Calculations on B substituting for Si in plane 1 (site 1, 4 Si neighbors) at the a-Ni₀.₅₀Si₀.₅₀/Si interface, sample 3 with r²SCAN (our DFT code, unrelaxed, k points: 2) yield a segregation energy with respect to a bulk site of -0.08 eV and a ΔΦ_Bn of 0.198 eV. With CCSD(T) (Psi4, jul-cc-pV(D+d)Z), we obtain for HF attack at the H₂Si site of the hydrogen-terminated Si₃O₃ ring an activation energy of 0.673 eV. Calculations on In substituting for Si in plane 3 (site 4, 4 Si neighbors) at the a-Ti₀.₆₂Si₀.₃₈/Si interface, sample 2 with a tunnelling model on HSE06 with spin–orbit coupling yield a log10 of the specific contact resistivity in Ω·cm² of -8.91. With the mean of r²SCAN and BEEF-vdW, we obtain for O adsorbed on monolayer Al on Re(0001) under +2% strain an E_ad of O at 1/4 ML coverage of -4.64 eV, a differential O adsorption energy from 1/4 to 1/2 ML of -4.32 eV, a differential E_ad of O (θ from 1/2 to 1 ML) of -4.87 eV, a perpendicular O–substrate stretch at θ = 1/4 ML of 474 1/cm and an energy of surface–subsurface layer interchange in the presence of chemisorbed O of 1.2 eV atom⁻¹. Calculations on Ga_Si at the a-Ti₀.₅₀Si₀.₅₀/Si contact (plane 5, site 3, 4 Si neighbours, wide sample 3) with HSE06 (our DFT code, unrelaxed) yield a segregation energy with respect to a bulk site of -0.95 eV and a ΔΦ_Bn of 0.452 eV. Calculations on chemisorbed O on 1 ML Rh/Pt(111) after dosing 30 L of O₂ at 400 K with PET-MAD (a learned potential) yield a differential E_ads(O) at final coverage of -2.15 eV and an integral adsorption energy per O atom of -2.87 eV. Calculations on the Ru (112̄3) GB with V_Ru (loose site) with r²SCAN (our DFT code, on a learned potential's structure) yield a specific resistance γ_R of 0.733 fΩ m². With LDA (VASP, on a learned potential's structure, mesh ang: 32), we obtain for the Ir Σ11(113) grain boundary with Si substituted at the tight site an average segregation energy per defect of -0.31 eV and a GB energy of 0.23 J/m². Calculations on the insertion of Al(SiH3) into H3Si-SiH2F with ωB97M-V (Psi4) yield an insertion barrier ΔE‡ of 18.22 kJ/mol. Calculations on oxygen on a monolayer of Rh on Rh on Os(0001) with RPA (GPAW, free layers: 2, layers: 4) yield an E_ad of O at 1/4 ML coverage of -1.94 eV and a differential O adsorption energy from 1/4 to 1/2 ML of -1.56 eV. With r²SCAN (CP2K, on a learned potential's structure, mesh ang: 28, transmission mesh ang: 130), we obtain for a Σ9(114) grain boundary in Rh with Si at interstitial site 2, B at interstitial site 3 and B at the tight substitutional site a specific resistance γ_R of 0.761 fΩ m². Calculations on P substituting for Si in plane 4 (site 2, 4 Si neighbors) at the a-Co₀.₅₀Si₀.₅₀/Si interface, sample 1 with r²SCAN (VASP, relaxed) yield a segregation energy with respect to a bulk site of -0.61 eV, a ΔΦ_Bn of -0.570 eV and a dopant-induced volume change ΔV of -1.22 Å3. Calculations on the Si jump along O-Si⁴⁺-O around site 25 (Si-O-Si bond angles of 141° and 127°) in Si(110)/SiO₂ interface model D with HSE06 (CP2K, on relaxed structures, arrangements: 3) yield a hop reaction energy (E_FS − E_IS) of 0.800 eV. Calculations on Ga migration in the +1 charge state along the O-Si⁴⁺-O path at the Si(110)/SiO₂ interface (model E, around site 12, Si-O-Si angles 134° and 132°) with DFT-HSE06 yield a formation energy (references: atom in bulk crystalline Si, host with the same charge) of 1.66 eV. Calculations on the Ge jump along Si⁺–Si²⁺–O at the SiO₂/Si(110) interface (model C, entry no. 38, r(Si–Si) = 2.36 Å, θ(Si–O–Si) = 139°) with PET-MAD (a learned potential) yield a migration barrier of 0.45 eV. Calculations on the As-for-Ge substitution on the amorphous side of the Ti₀.₃₃(Si,Ge)0.67/Si₀.₅Ge₀.₅ junction (sample 2, site 5, local environment: 5 Ti, 1 Ge, 1 Si) with a tunnelling model on HSE06 with spin–orbit coupling yield a log10 of the specific contact resistivity in Ω·cm² of -8.47.